KTmCl<sub>4</sub> (C2/c); r²SCAN+rVV10; electron mass (at 4° from c) 1.4 m_e; electron mass (at 4° from the normal to the bc plane) 7.8 m_e; electron mass (along b) 8.4 m_e
C<sub>12</sub>H<sub>24</sub>B<sub>2</sub>F<sub>8</sub>Na<sub>5</sub>NdO<sub>21</sub> (R32); r²SCAN+rVV10; electron mass (in the ab plane) 14 m_e; electron mass (along c) 23 m_e
C3H6ClNO (P21/c); r²SCAN+rVV10; electron mass (at 10° from the normal to the bc plane) 1.4 m_e; electron mass (at 10° from c) 3.6 m_e; electron mass (along b) 5.7 m_e
Rb3Sc2PuS6 (C2/m); r²SCAN+rVV10; electron mass (along a) 4.2 m_e; electron mass (along b) 9.9 m_e; electron mass (normal to the ab plane) 40 m_e